{"formula": "H-modified TiN(100) (1.4 H nm⁻² added to the bare surface)", "case": "recoil ejection of TiH from the surface, COM kick to TiH along the outward normal, 5 Ti-N bonds to slab, group's Ti at depth 1.75 Å from topmost atom, A_cell = 0.71 nm², T = 0 K", "xc": "r2SCAN", "mean length of its Ti-N bonds to the surface before the kick [Å]": 2.15, "Ti-H bond distance internal to the group, pre-kick [Å]": 1.75, "pre-recoil total Bader charge of the fragment [e]": 1.32, "net Bader charge of the kicked titanium atom prior to recoil [e]": 1.84, "pre-recoil average Bader net charge of the nitrogen atoms bonded to it [e]": -1.71}